Simulation summary

rhombohedral Ag₃SeO₃F₃ [R3] by HSE06 + SOC => intrinsic charge-carrier density (ni, 600 K) 2.1e+16 per cm³, intrinsic charge-carrier density (ni, 900 K) 8.4e+17 per cm³
orthorhombic BaYAuSe₃ [Cmcm] by HSE06 + SOC => intrinsic charge-carrier density (ni, 900 K) 5.8e+14 per cm³
monoclinic AgBiSnS₃ [P2₁/m] by HSE06 + SOC => intrinsic charge-carrier density (ni, 600 K) 9.1e+14 per cm³, intrinsic charge-carrier density (ni, 900 K) 1e+17 per cm³
monoclinic In₃SbS₆ [P2₁/m] by r2SCAN + SOC => intrinsic charge-carrier density (ni, 900 K) 4.1e+15 per cm³